DFT results

## TaBiS4 [Cm], two-dimensional (2D) nanosheet, 1 monolayer
GGA-PBE results
electronic density of states near the Fermi level (within about 0.2 eV): 0.262 states/eV per atom

## NiPtRu2 (110) surface [P4mm], t_film = 5.7 Å
GGA-PBE results
electronic density of states near the Fermi level (within about 0.2 eV): 1.269 states/eV per atom

## nisbite (NiSb2), (100) facet, t_film = 5.2 Å
DFT-LDA results
electronic density of states near the Fermi level (within about 0.2 eV): 0.752 states/eV per atom

## VTi4N5 (001) surface [Immm], t_film = 7.4 Å
r²SCAN results
electronic density of states near the Fermi level (within about 0.2 eV): 0.672 states/eV per atom

## TaTiSi4 (010) surface [Amm2], t_film = 5.3 Å
r²SCAN results
electronic density of states near the Fermi level (within about 0.2 eV): 0.602 states/eV per atom

## CoWP [Pnma], (010) surface, 5.6 Å film
rev-vdW-DF2 results
electronic density of states near the Fermi level (within about 0.2 eV): 0.941 states/eV per atom

## PdBr2 [R-3m]
r²SCAN results
electronic density of states near the Fermi level (within about 0.2 eV): 1.696 states/eV per atom
avg. Fermi velocity v_F: 2.246 10⁵ m/s

## CaZrCo4Si4 [C2/m], (010) surface, 5.7 Å film
GGA-PBEsol results
electronic density of states near the Fermi level (within about 0.2 eV): 0.784 states/eV per atom